Calculated properties

P21/c ZrO2 with 12.5% of the cations replaced by Al, charge-balanced by O vacancies at 3.12% site concentration, clamped to the polar phase's (001) plane at 0% biaxial strain, in its own lowest orientation, one quasi-random Zr28Al4O62 cell / r2SCAN+rVV10 / Al effective coordination number: 5.4 / mean bond length around Al: 1.922 Å / Zr effective coordination number: 6.4 / mean bond length around Zr: 2.130 Å / O effective coordination number: 3.2 / mean bond length around O: 2.097 Å
layered hexagonal (held flat) Al0.75Sc0.25N with compensating vacancies on 2.08% of the cation sites and compensating vacancies on 2.08% of the N sites, stress-free, one quasi-random Al35Sc12N47 cell / r2SCAN+rVV10 / Al effective coordination number: 4.4 / mean bond length around Al: 1.952 Å / Sc effective coordination number: 4.7 / mean bond length around Sc: 2.108 Å / N effective coordination number: 4.4 / mean bond length around N: 1.982 Å
AlN with dual cation substitution by Li (4.17%) and Ta (4.17%) in the layered-hexagonal (h-BN-type) phase, layers held planar, stress-free, one quasi-random Al44Li2Ta2N48 cell / r2SCAN+rVV10 / Al effective coordination number: 4.6 / mean bond length around Al: 1.943 Å / Li effective coordination number: 4.7 / mean bond length around Li: 2.070 Å / Ta effective coordination number: 4.8 / mean bond length around Ta: 1.993 Å
Li/Si co-doped rocksalt AlN with 12.5% Li and 25% Si on the cation sites, stress-free, one quasi-random Al30Si12Li6N48 cell / r2SCAN+rVV10 / Al effective coordination number: 5.8 / mean bond length around Al: 2.001 Å / Li effective coordination number: 5.8 / mean bond length around Li: 2.090 Å / Si effective coordination number: 5.5 / mean bond length around Si: 1.903 Å
polar orthorhombic ZrO2 (space group Pca2_1) with 3.12% of the cations replaced by Al and 1.56% of the anions replaced by Cl, stress-free, one quasi-random Zr31AlO63Cl cell / r2SCAN+rVV10 / Al effective coordination number: 5.3 / mean bond length around Al: 1.924 Å / Zr effective coordination number: 6.6 / mean bond length around Zr: 2.144 Å / O effective coordination number: 3.3 / mean bond length around O: 2.134 Å